{"formula": "Au single atom on pristine 1T-phase PtSe2 monolayer, free-standing", "xc": "RPBE on r²SCAN+rVV10 geometries", "remark": "the same calculation in r2SCAN+rVV10 missed its lab check", "E_ads at the most favorable site, referenced to the isolated atom, positive for binding [eV]": 0.70, "penetration transition-state energy vs. free atom [eV]": 1.99}
{"formula": "W", "case": "substitutional silver impurity", "xc": "DFT-r2SCAN", "remark": "the same calculation in PBEsol missed its lab check", "principal value of the isotropic elastic dipole tensor, P (positive = expansive) [eV]": 2.0}